When tetragonal Cs₂GeI₂Br₂ (I4/mmm) is calculated with r²SCAN+rVV10, the nearest neighbours (Ge–Br) is 2.81 Å, the nearest neighbours (Ge–I) is 2.90 Å and the nearest neighbours (Cs–Br) is 3.53 Å.